DFT results

[r2SCAN+rVV10] bare Mo(110), C atom (bonded to 3 H and Si) of intact adsorbed SiMeCl3, coverage 0.89 per nm² (remark: at best metastable, as a reacted form is lower): smallest bonded C–H distance = 1.09 Å, longest C–H bond = 1.10 Å, carbon–silicon bond length = 1.83 Å, height above the topmost non-hydrogen atom of the adsorbate-free surface = 3.7 Å
[r2SCAN+rVV10] bare (0001)-oriented β-Si₃N₄ surface, C atom (in C8H12Pt; bonded to 3 H and Pt; C-Pt 2.00 Å) of reacted Pt(MeCp)Me3 (split into C9H15Pt (on N and Si) and H (on N)), coverage 0.67 per nm² (remark: the surface is metastable, as it has a lower form; other products may be lower): smallest bonded C–H distance = 1.09 Å, longest C–H bond = 1.13 Å, height above the topmost non-hydrogen atom of the adsorbate-free surface = 2.0 Å
[r2SCAN+rVV10] bare Si₀.₅Ge₀.₅(100) slab with surface dimers buckled in a p(2 × 2) pattern, C atom (in C2H6N; bonded to 3 H and N; one of 2 alike) of reacted HfCp(NMe2)3 (split into C9H17HfN2 (on Ge) and C2H6N (on Si)), coverage 0.82 per nm² (remark: one random arrangement of the alloy; other products may be lower): smallest bonded C–H distance = 1.09 Å, longest C–H bond = 1.10 Å, carbon–nitrogen bond length = 1.45 Å, height above the topmost non-hydrogen atom of the adsorbate-free surface = 1.6 Å
[r2SCAN+rVV10] GaN(0001) with three OH and one H₂O per four outermost Ga atoms, one on each, C atom (in C2H6Al; bonded to 3 H and Al; one of 2 alike) of the adsorbed product of the step O-H* + AlMe3 → O-AlMe2* + CH4, coverage 0.95 per nm² (remark: the slab has an unscreened polarization field; the surface is metastable, as it has a lower form; the product may have lower forms): smallest bonded C–H distance = 1.09 Å, longest C–H bond = 1.10 Å, carbon–aluminum bond length = 1.96 Å, height above the topmost non-hydrogen atom of the adsorbate-free surface = 2.5 Å